monoclinic NaNd2RuO6 (space group P2_1/c) | DFT-r2SCAN | size of the Ru NMR quadrupolar coupling C_Q 22.6 MHz | highest pure quadrupole resonance frequency of ruthenium 6.72 MHz
InBi (space group Immm) | r²SCAN+rVV10 | size of the Bi NMR quadrupolar coupling C_Q 300 MHz | highest pure quadrupole resonance frequency of bismuth 47.0 MHz
orthorhombic Cu2PdSn (space group Pmmn) | DFT-r2SCAN | size of the Pd NMR quadrupolar coupling C_Q 51.3 MHz | highest pure quadrupole resonance frequency of palladium 15.1 MHz | V_zz(Sn) 3.72 ×10²¹ V/m² | electric field gradient asymmetry η at the tin nucleus 0.57
tetragonal ScNiIr2 (space group P4/mmm) | DFT-r2SCAN | size of the Ni NMR quadrupolar coupling C_Q 7.56 MHz | highest pure quadrupole resonance frequency of nickel 3.78 MHz
tetragonal Mn3Pd4Ge (space group I4/mmm) | DFT-r2SCAN | size of the Ge NMR quadrupolar coupling C_Q 4.41 MHz | highest pure quadrupole resonance frequency of germanium 0.735 MHz
LiCa3Bi2H (space group Pnma) | r²SCAN+rVV10 | size of the H NMR quadrupolar coupling C_Q 0.0029 MHz | highest pure quadrupole resonance frequency of hydrogen 0.0028 MHz
tetragonal Ba2CaZn3Ge4 (space group P-4m2) | DFT-r2SCAN | size of the Ca NMR quadrupolar coupling C_Q 1.24 MHz | highest pure quadrupole resonance frequency of calcium 0.265 MHz
trigonal Ba2IrIn6 (space group P-3m1) | DFT-r2SCAN | size of the In NMR quadrupolar coupling C_Q 295 MHz | highest pure quadrupole resonance frequency of indium 49.1 MHz